{"formula": "half-Heusler ZrCoBi", "case": "(100) surface plane, no spin", "xc": "r2SCAN+rVV10", "surface energy γ [J/m²]": 2.0}